DFT results

Compound; Space group; System; Theory; Remark; Result
tungsten silicide; -; [1-11]-oriented step edge on the (110) face, C11b structure, unreconstructed, one layer high, from the vicinal (2 1 -1) surface with terraces 5.9 Å wide, second lowest-energy edge termination in PBEsol at midway chemical potentials, whose least coordinated atom is Si with 5 neighbours, with 1 more Si atom per period than the crystal and its terraces would have, for the Si atom with 9 neighbours within 3.13 Å; GGA-PBEsol; -; "outward displacement from the bulk site (normal to the vicinal surface) 0.16 Å; mean change in its bond lengths from the bulk 1.5 %"
RuAl; Pm-3m; (210) surface, 16.0 Å slab, relaxed in the 1×1 cell, cut between atomic planes 0.67 Å apart, with Ru outermost on one side and Al on the other, on the side cut with Ru outermost, for the Al atom 0.55 Å below the outermost atom; r²SCAN; r2SCAN probably overstates the clean faces' magnetism; "outward displacement from the bulk site -0.05 Å; lateral displacement from the bulk site 0.03 Å; Bader charge 1.62 e; shortest Al-Ru distance 2.531 Å; atomic magnetic moment 0.04 μB"
nickel monoaluminide; Pm-3m; step along [010] on the Al-terminated (100) surface, single-height unreconstructed steps separated by 11.4 Å terraces on (401), edge termination ranked second in stability by PBEsol at the centre of the chemical potential window, lowest coordination number 6 on Al, surplus of 0.5 Al atoms per period with respect to bulk and terraces, evaluated at the Al site having 6 neighbours out to 2.98 Å; GGA-PBEsol; -; "outward displacement from the bulk site (normal to the vicinal surface) -0.33 Å; mean change in its bond lengths from the bulk 3.2 %"
molybdenum; Im-3m; step edge parallel to [0-11] (vicinal tilt toward (100)) between (211) terraces, unreconstructed monatomic step, vicinal (12 5 5) surface, terrace width 15.3 Å, Mo atom with coordination number 13 (cutoff 3.25 Å); GGA-PBEsol; -; "outward displacement from the bulk site (normal to the vicinal surface) 0.05 Å; mean change in its bond lengths from the bulk -0.5 %; centre of its occupied d states (relative to the Fermi level) -2.85 eV"
Cu; Fm-3m; open step along [11-2] on the (111) surface, unreconstructed, one layer high, from the vicinal (132) surface with terraces 5.0 Å wide, for the Cu atom with 6 neighbours within 3.03 Å; GGA-PBEsol; -; "outward displacement from the bulk site (normal to the vicinal surface) -0.16 Å; mean change in its bond lengths from the bulk -2.9 %; centre of its occupied d states (relative to the Fermi level) -2.33 eV"
nickel disilicide; -; non-close-packed step running along [11-2] on the (111) surface, fluorite structure, unreconstructed, Si-Ni-Si trilayer-terminated terraces, stoichiometric single-layer step, vicinal (132) surface, terrace width 7.6 Å, most stable edge termination in PBEsol at mid-range chemical potentials, lowest-coordinated atom 5-fold Si, for the 9-fold coordinated Si atom (cutoff 2.80 Å); GGA-PBEsol; -; "outward displacement from the bulk site (normal to the vicinal surface) 0.13 Å; mean change in its bond lengths from the bulk 0.8 %"
CoSi2; -; A step (close-packed, with a square microfacet) on the (111) surface, fluorite structure, unreconstructed, terrace ending in a whole Si-Co-Si layer, one layer high, from the vicinal (335) surface with terraces 11.9 Å wide, lowest-energy edge termination in PBEsol at midway chemical potentials, whose least coordinated atom is Si with 5 neighbours, with 1 more Si atom per period than the crystal and its terraces would have, for the Si atom with 7 neighbours within 2.76 Å; GGA-PBEsol; -; "outward displacement from the bulk site (normal to the vicinal surface) -0.08 Å; mean change in its bond lengths from the bulk -2.2 %"
MoSi2; -; step along [1-10] on the (110) surface, C11b structure, unreconstructed, one layer high, from the vicinal (2 2 -1) surface with terraces 15.6 Å wide, third lowest-energy edge termination in PBEsol at midway chemical potentials, whose least coordinated atom is Mo with 5 neighbours, with 1 fewer Si atom per period than the crystal and its terraces would have, for the Mo atom with 9 neighbours within 3.13 Å; GGA-PBEsol; -; "outward displacement from the bulk site (normal to the vicinal surface) -0.05 Å; mean change in its bond lengths from the bulk -0.6 %; centre of its occupied d states (relative to the Fermi level) -2.54 eV"
Ru; P63/mmc; step along [0001] on the (10-10) surface, unreconstructed, terrace ending in a close pair of planes, one layer high, from the vicinal (3-1-20) surface with terraces 6.7 Å wide, second lowest-energy edge termination in PBEsol, whose least coordinated atom is Ru with 5 neighbours, mean over the Ru atoms with 9 neighbours within 3.15 Å; GGA-PBEsol; -; "outward displacement from the bulk site (normal to the vicinal surface) 0.00 Å; mean change in its bond lengths from the bulk -0.7 %; centre of its occupied d states (relative to the Fermi level) -2.94 eV"